Calculations on Si (Fd-3m) with B on 1.85% of the Si sites (9.2×10²⁰ cm⁻³) (periodic array of neutral dopants, at the undoped r2SCAN lattice, no spin-orbit coupling) with HSE06 on r2SCAN geometries (remark: this method missed its lab check) yield a conductivity effective mass of the undoped host with the same number of holes in the rigid-band model of 0.376 mₑ and an unscreened plasma energy of the undoped host in the rigid-band approximation at the same hole concentration of 1.84 eV.